First-principles data

| Compound | Theory | Remark | Diffusion barrier through the sheet, starting from the physisorption site [eV] |
|---|---|---|---|
| one HCl molecule on suspended monolayer hexagonal BN with a 13-atom hole of the three rings around one B whose 9 rim atoms are each passivated by one H | HSE06-D3(BJ) on r2SCAN+rVV10 geometries | r2SCAN+rVV10 missed its lab check on the few such cases measured; partly strain, at r2SCAN+rVV10's lattice constant | 0.132 |